Computed values

With r²SCAN, we obtain for intermetallic V3Cr2W7 (Immm) a first-shell Cr bond distance (max.) of 2.647 Å.